Calculated properties

Within r2SCAN with HSE06 band edges, Zr on Sr's site in cubic SrTiO3 (Pm-3m) (in the growth that favours it most, with chemical potentials relative to the elements of -1.88 eV for Zr and -2.26 eV for Sr) (remark: not checked against measurements) is found to have an energy of formation for net charge +2 with the electron chemical potential at the VBM of -5.41 eV and a formation energy with the Fermi level at midgap of -2.08 eV.
Within DFT-HSE06, substitutional C on the O site in MgO (No. 225) (μ$_{i}$ = μ$_{i}$(pure element) for every species) (remark: an unsure finite-size correction; not checked against measurements) is found to have an energy of formation for net charge +6 with the electron chemical potential at the VBM of 1.90 eV.
Pt at an interstitial site in polar orthorhombic O$_{2}$Zr (optimal growth conditions for doping, Pt at 0 eV on a chemical-potential scale where the pure element is 0) was studied in r2SCAN with HSE06 band edges (remark: a lower state may be missing; not checked against measurements), where its energy of formation for net charge -4 with the electron chemical potential at the VBM equals 23.65 eV and its formation energy with the Fermi level at midgap equals 5.86 eV.
Substitutional Cu on the Zr site in HfO$_{4}$Zr (No. 2) (ordered alloy, under the most favorable growth conditions for the defect, Δμ_Cu = -0.47 eV and Δμ_Zr = -9.04 eV relative to the elemental phases) was studied in r2SCAN with HSE06 band edges (remark: not checked against measurements), where its energy of formation for net charge +3 with the electron chemical potential at the VBM equals 1.94 eV, its energy of formation for net charge +2 with the electron chemical potential at the VBM equals 2.28 eV, its energy of formation for net charge +1 with the electron chemical potential at the VBM equals 2.93 eV, its energy of formation for net charge 0 with the electron chemical potential at the VBM equals 3.79 eV, its energy of formation for net charge -1 with the electron chemical potential at the VBM equals 4.57 eV and its energy of formation for net charge -2 with the electron chemical potential at the VBM equals 6.46 eV.
Within r2SCAN+rVV10 with HSE06 band edges, substitutional Ni on the B site in h-BN (No. 194) (under the most favourable growth conditions for the dopant, Δμ_Ni = 0 eV and Δμ_B = -1.77 eV relative to the elemental phases) (remark: not converged with the cell's size; not checked against measurements) is found to have an energy of formation for net charge +1 with the electron chemical potential at the VBM of 4.04 eV, an energy of formation for net charge 0 with the electron chemical potential at the VBM of 5.08 eV, an energy of formation for net charge -1 with the electron chemical potential at the VBM of 7.81 eV, an energy of formation for net charge -2 with the electron chemical potential at the VBM of 13.07 eV and a formation energy with the Fermi level at midgap of 5.06 eV.
Within r2SCAN with HSE06 band edges, Cr at an interstitial site in rutile GeO$_{2}$ (optimal growth conditions for doping, Cr at -2.05 eV on a chemical-potential scale where the pure element is 0) (remark: a lower state may be missing; an unsure finite-size correction; not checked against measurements) is found to have an energy of formation for net charge +3 with the electron chemical potential at the VBM of -3.57 eV and a formation energy with the Fermi level at midgap of 2.06 eV.
Interstitial H in α-AlF3 (R-3c) (in the growth that favours it most, with chemical potentials relative to the elements of -0.71 eV for H) was studied in r2SCAN with HSE06 band edges (remark: not checked against measurements), where its energy of formation for net charge +1 with the electron chemical potential at the VBM equals -3.25 eV, its energy of formation for net charge 0 with the electron chemical potential at the VBM equals 3.40 eV, its energy of formation for net charge -1 with the electron chemical potential at the VBM equals 11.42 eV and its formation energy with the Fermi level at midgap equals 2.01 eV.
Within r2SCAN with HSE06 band edges, substitutional H on the N site in beta-N$_{4}$Si$_{3}$ (2c site, 3 Si neighbors, mean distance 1.73 Å, chemical potentials giving the lowest formation energy: Δμ(H) = -0.71 eV, Δμ(N) = -2.23 eV (elemental references)) (remark: an unsure finite-size correction; not checked against measurements) is found to have an energy of formation for net charge -3 with the electron chemical potential at the VBM of 18.68 eV and an energy of formation for net charge -4 with the electron chemical potential at the VBM of 24.89 eV.
Substitutional As on the N site in Al$_{7}$N$_{8}$Sc (No. 8) (ordered alloy, lattice site 2a, coordination shell Al ×4 at avg. 1.94 Å, best-case growth for forming this defect, Δμ(As) = 0 eV, Δμ(N) = -1.17 eV w.r.t. the pure elements) was studied in r2SCAN with HSE06 band edges (remark: not converged with the cell's size; the host itself is unstable; the chemical potentials are unsure; not checked against measurements), where its energy of formation for net charge -1 with the electron chemical potential at the VBM equals 8.49 eV.
Within r2SCAN+rVV10 with HSE06 band edges, interstitial Ru in wurtzite CdSe (P63mc) (in the growth that favours it most, with chemical potentials relative to the elements of 0 eV for Ru) (remark: a lower state may be missing; an unsure finite-size correction; not checked against measurements) is found to have an energy of formation for net charge +4 with the electron chemical potential at the VBM of 2.29 eV and an energy of formation for net charge +3 with the electron chemical potential at the VBM of 1.65 eV.
Within r2SCAN with HSE06 band edges, Mo at an interstitial site in Al$_{7}$GaN$_{8}$ (No. 8) (ordered alloy, at the chemical-potential limit that minimizes the defect formation energy, μ_Mo = -0.16 eV referenced to the element) (remark: a lower state may be missing; not checked against measurements) is found to have an energy of formation for net charge +1 with the electron chemical potential at the VBM of 6.41 eV, an energy of formation for net charge 0 with the electron chemical potential at the VBM of 10.11 eV, an energy of formation for net charge -1 with the electron chemical potential at the VBM of 15.20 eV and an energy of formation for net charge -2 with the electron chemical potential at the VBM of 20.35 eV.
P at an interstitial site in tungstenite (S$_{2}$W) (No. 194) (optimal growth conditions for doping, P at 0 eV on a chemical-potential scale where the pure element is 0) was studied in r2SCAN+rVV10 with HSE06 band edges (remark: a lower state may be missing; not checked against measurements), where its energy of formation for net charge +1 with the electron chemical potential at the VBM equals 3.99 eV, its energy of formation for net charge -1 with the electron chemical potential at the VBM equals 3.88 eV and its formation energy with the Fermi level at midgap equals 3.09 eV.